DFT results

Nb5Ir7 (Pmm2) / r2SCAN / ωp 4.90 eV / root mean square (RMS) electron velocity on the Fermi surface 4.00 ×10⁵ m/s / ρ0λ product 9.34 ×10⁻¹⁶ Ω m² / minimum plasma frequency 3.05 eV / maximum plasma energy ħω_p 6.19 eV / ρ0λ along the best axis 5.85 ×10⁻¹⁶ Ω m²
La4BiTeS2 (Imma) / r2SCAN+rVV10 / ωp 2.42 eV / root mean square (RMS) electron velocity on the Fermi surface 3.60 ×10⁵ m/s / ρ0λ product 33.9 ×10⁻¹⁶ Ω m² / minimum plasma frequency 2.27 eV / maximum plasma energy ħω_p 2.64 eV / ρ0λ along the best axis 28.1 ×10⁻¹⁶ Ω m²
Y3MgIn2 (P4/mmm) / r2SCAN / ωp 2.77 eV / root mean square (RMS) electron velocity on the Fermi surface 3.76 ×10⁵ m/s / ρ0λ product 26.9 ×10⁻¹⁶ Ω m² / minimum plasma frequency 1.85 eV / maximum plasma energy ħω_p 3.13 eV / ρ0λ along the best axis 21.5 ×10⁻¹⁶ Ω m²
beta′-TaRu / r2SCAN / ωp 6.92 eV / root mean square (RMS) electron velocity on the Fermi surface 5.61 ×10⁵ m/s / ρ0λ product 6.05 ×10⁻¹⁶ Ω m² / minimum plasma frequency 6.72 eV / maximum plasma energy ħω_p 7.30 eV / ρ0λ along the best axis 4.87 ×10⁻¹⁶ Ω m²
Hf2TiTaN (P4/mmm) / r2SCAN / ωp 4.36 eV / root mean square (RMS) electron velocity on the Fermi surface 4.59 ×10⁵ m/s / ρ0λ product 12.4 ×10⁻¹⁶ Ω m² / minimum plasma frequency 4.32 eV / maximum plasma energy ħω_p 4.38 eV / ρ0λ along the best axis 12.3 ×10⁻¹⁶ Ω m²
La2Zr3Sn4 (P2_1/c) / r2SCAN / ωp 1.78 eV / root mean square (RMS) electron velocity on the Fermi surface 2.16 ×10⁵ m/s / ρ0λ product 36.0 ×10⁻¹⁶ Ω m² / minimum plasma frequency 1.54 eV / maximum plasma energy ħω_p 1.93 eV / ρ0λ along the best axis 31.6 ×10⁻¹⁶ Ω m²
Sc5Pd4Cu (P4/mmm) / r2SCAN / ωp 5.52 eV / root mean square (RMS) electron velocity on the Fermi surface 5.72 ×10⁵ m/s / ρ0λ product 9.63 ×10⁻¹⁶ Ω m² / minimum plasma frequency 4.53 eV / maximum plasma energy ħω_p 5.95 eV / ρ0λ along the best axis 8.40 ×10⁻¹⁶ Ω m²
YSc2Mg5 (I4/mmm) / r2SCAN / ωp 3.28 eV / root mean square (RMS) electron velocity on the Fermi surface 4.34 ×10⁵ m/s / ρ0λ product 21.3 ×10⁻¹⁶ Ω m² / minimum plasma frequency 3.03 eV / maximum plasma energy ħω_p 3.72 eV / ρ0λ along the best axis 17.4 ×10⁻¹⁶ Ω m²
ScMg2Zn (Cmcm) / r2SCAN / ωp 4.10 eV / root mean square (RMS) electron velocity on the Fermi surface 4.81 ×10⁵ m/s / ρ0λ product 15.2 ×10⁻¹⁶ Ω m² / minimum plasma frequency 3.81 eV / maximum plasma energy ħω_p 4.29 eV / ρ0λ along the best axis 14.1 ×10⁻¹⁶ Ω m²
Zr6TaRh5 (Immm) / r2SCAN / ωp 3.62 eV / root mean square (RMS) electron velocity on the Fermi surface 3.41 ×10⁵ m/s / ρ0λ product 14.0 ×10⁻¹⁶ Ω m² / minimum plasma frequency 3.19 eV / maximum plasma energy ħω_p 4.11 eV / ρ0λ along the best axis 11.5 ×10⁻¹⁶ Ω m²
Mg6Ni16As7 (Fm-3m) / r2SCAN / ωp 3.41 eV / root mean square (RMS) electron velocity on the Fermi surface 3.80 ×10⁵ m/s / ρ0λ product 17.2 ×10⁻¹⁶ Ω m²
Nb3V4Fe2 (P-1) / r2SCAN / ωp 2.99 eV / root mean square (RMS) electron velocity on the Fermi surface 2.52 ×10⁵ m/s / ρ0λ product 16.3 ×10⁻¹⁶ Ω m² / minimum plasma frequency 2.67 eV / maximum plasma energy ħω_p 3.21 eV / ρ0λ along the best axis 14.3 ×10⁻¹⁶ Ω m²